Computed values

Q: What does DFT-PBEsol give for Ge2 Ni3 Pd1 Si2 (space group Pm, no. 6) (remark: doubtful: it includes the strain energy of another functional's geometry)?
A: The E_f is -0.5 eV/atom.

Q: What does DFT-PBEsol give for C2 Hf1 Nb1 (space group P4/mmm, no. 123) ((001) in-plane biaxial strain of +3%)?
A: The mean atomic volume is 12 Å³ per atom.